DFT (r2SCAN) gives the (100) surface of Cd2SeTe (space group P4/nmm) (6.3 Å film) a mean nearest-neighbor separation of 2.733 Å, a distance between the top and bottom atomic planes of the slab of 4.421 Å and a min. internuclear distance of 2.606 Å.
HSE06@PBE gives a sheet of In2SeS (space group Cm) (3 layers) a computed VBM–CBM gap of 2.28 eV.
SevenNet-l3i5 (machine-learned potential) gives FeCoSi4 (space group R-3m) a K0 of 175 GPa.
PET-OMat-S (machine-learned potential) gives Sc2VN3 (space group P-3m1) a lowest zone-center optical phonon frequency (negative if imaginary) of 165.0 cm^-1.
DFT-PBEsol gives the (110) surface of L10 NiFe (space group P4/mmm) (5.2 Å film) a DOS near EF (about ±0.2 eV) of 0.966 states/eV per atom, a spin polarization near EF of -66.23 % and a maximum spin magnetic moment on a single atom of 2.902 Bohr magnetons.
rev-vdW-DF2 gives the (11-20) surface of CdGeO3 (space group R-3c) (7.9 Å film) (remark: doubtful: it includes the strain energy of another functional's geometry) a γ_surf of 1.01 J m⁻².
PET-OMat-S (machine-learned potential) gives CoAl7 (space group P2/m) an atomic volume of 15.1 Å³ per atom.
rev-vdW-DF2 gives Sb(Se) (next to 3 Mo) in ordered W0.5Mo0.5SeTe (space group P3m1) (1 out of 8) a unit-cell parameter a of 3.441 Å, a c lattice constant of 13.41 Å, an average distance from the dopant site to its 3 nearest neighbors of 2.734 Å and a ΔV_atom/V_atom of 0.477 %.
DFT-PBEsol predicts that the (100) surface of TaWGe2Si2 (space group C2/m) (12.3-Å-thick slab) (remark: doubtful: it includes the strain energy of another functional's geometry) has a γ_surf of 1.98 J m⁻².
DFT (LDA) predicts that ordered AlSb0.5As0.5 (space group P-4m2) has an atomic volume of 25.6 Å³ per atom.
PBEsol+D3(BJ) gives neutral Te(S) in Cd3SSeTe (space group P3m1) (24-atom supercell, referenced to the pure elements) (remark: doubtful: it includes the strain energy of another functional's geometry) a defect formation enthalpy ΔHf of 0.24 eV.
r2SCAN+rVV10 predicts that the (010) surface of CoNiF4 (space group Cmmm) (10.0-Å-thick slab) has a maximum spin magnetic moment on a single atom of 2.792 Bohr magnetons.
DFT (r2SCAN) gives the (010) surface of Ge5Si (space group Imm2) (6.1 Å film, hydrogen-capped) a VBM depth below vacuum of 4.82 eV.
DFT-PBE gives ordered LiTa0.5Nb0.5S3 (space group R3) an atomic volume of 19.5 Å³ per atom.
DFT-PBEsol predicts that Pb3ZrHfTiO9 (space group Pm) has a mean bond length at the Ti site for 5-fold coordination of 1.964 Å and a mean bond length at the Hf site for 5-fold coordination of 2.052 Å.
DFT (LDA) predicts that Sn2Ge4Se3Te3 (space group Cm) has a computed largest spacing between adjacent energy levels near the Fermi level of 0.222 eV and a computed ε(lowest unoccupied) − ε(highest occupied) of 0.222 eV.